{"compound": "monoclinic HfO₂", "system": "substitutional Nb impurity at the Hf site neighboring a substitutional In impurity at the Hf site, charge 0, atom: Nb with 7 O at 1.88 to 2.27 Å, part of the defect", "method": "r²SCAN", "net Bader charge on Nb in the ground state [e]": 2.82}